{"compound": "lanthanum rhodium phosphide La2Rh5P2", "space_group": "No. 123", "method": "r2SCAN", "La 5d projected DOS at the Fermi level (states/eV per La atom)": 0.19, "La 4f projected DOS at the Fermi level (states/eV per La atom)": 0.029, "Rh 4d projected DOS at the Fermi level (states/eV per Rh atom)": 0.21, "P 3p projected DOS at the Fermi level (states/eV per P atom)": 0.14}